Calculated properties

r2SCAN ΔSCF on r2SCAN+rVV10 geometries run on bare TiN(100), C atom (in C9H17N2Zr; bonded to 3 H and N; one of 4 alike) of the adsorbed product of the step ZrCp(NMe2)3 → Zr(C5H5)(NMe2)2* + NMe2*, coverage 0.86 per nm² (remark: not checked against measurements; the program warned about the relaxation's electronic state; the product may have lower forms) finished: initial-state part of the C 1s shift (relative to C bonded to 3 H and N in gaseous ZrCp(NMe2)3, after adding the adsorbate-free surface's work function) = 0.35 eV